First-principles data

1. Bi2AlS4Cl (C2/m): HSE calculated Eg 2.64 eV
2. hcp Cu (P63/mmc), +4.5% biaxial strain in the (0001) plane, other dimensions held: ADP (force field) lowest zone-centre optic mode frequency (negative when imaginary) 107.1 cm⁻¹
3. AgCu2GaTe4 (I-42m): MACE-MPA-0 (machine-learned potential) V/N 28.7 Å³/atom
4. ordered Hf0.25Ti0.75O2 (C222): LAK (remark: doubtful) harmonic mean of the directional hole effective masses 2.467 m₀